| formula | symmetry | theory | bulk modulus (K) [GPa] |
|---|---|---|---|
| Ba8Y3Pt4O18 | Pm-3m | r²SCAN | 108 |
| Ni3In2Te2 | R-3m | r²SCAN | 67.4 |
| orthorhombic Al₂PbS₄ | Cccm | r²SCAN | 41.9 |
| monoclinic AgBa₆N₂ | C2/m | r2SCAN+rVV10 | 8.8 |
| NbRu4Sn3 | I4/mmm | r²SCAN | 209 |
| hexagonal O₈Pt₃Te | P6₃mc | r²SCAN | 53.9 |
| Ba3TiTa4O15 | Pc | r²SCAN | 163 |
| Ag5Bi2O6 | P-31m | r²SCAN | 99.4 |
| C16H12N2O5Zn | P21 | r2SCAN+rVV10 | 11.9 |
| NbO(AsO4) | Pna21 | r²SCAN | 53.8 |
| rhombohedral Ca₂LaNiPt₈ | R-3m | r²SCAN | 157 |
| Bi3TiNbO9 | P21 | r²SCAN | 74.1 |
| C6H16MgO8 | P21/c | r2SCAN+rVV10 | 22.6 |
| Y3CTe | Cmcm | r²SCAN | 70.9 |
| rhombohedral Co₂PtSn₄ | R-3m | r²SCAN | 103 |
| tetragonal Ba₂Ga | I4/mmm | r2SCAN+rVV10 | 14.1 |
| monoclinic Ge₄InLa₄Rh | C2/m | r²SCAN | 67.8 |
| Ba4IrPd | C2/c | r2SCAN+rVV10 | 5.4 |
| Ca2NiPd4Ge3 | P-4m2 | r²SCAN | 99.6 |
| Ca2YAg | P4mm | r²SCAN | 30.2 |
| orthorhombic LuO₃Pr | Pnma | r²SCAN | 156 |
| cubic Ba₂PdRhSr₆ | Fm-3m | r²SCAN | 19.5 |
| triclinic HLi₄O₁₅P₅ | P-1 | r²SCAN | 45.1 |
| C6H3B3F9K3 | P-1 | r2SCAN+rVV10 | 19.7 |